{"compound": "amorphous SiO2 with 4.1 OH per nm²", "system": "reaction O-H* + MoO2Cl2 → O-MoO2Cl* + HCl at a full inhibitor layer of acetic acid (bound by AcOH + OH* → C2H3O2* + H2O; 3.4 per nm²), 1.45 nm² cell, gas at 10 Pa", "method": "transition-state theory on HSE06-D3(BJ)//r²SCAN+rVV10", "remark": "not checked against measurements; one patch of a glass that a learned potential made; the slab has a lower form; with estimated vibrations", "Arrhenius Ea of the reaction from the adsorbed state at 400 °C [eV]": 1.48, "decadic logarithm of the rate coefficient in s⁻¹ for reaction out of the adsorbed state at 400 °C": 2.1, "log10 kr (reverse reaction, kr in s⁻¹) at 400 °C": 7.6, "lg of the reactive collision probability at the surface at 400 °C": -9.9}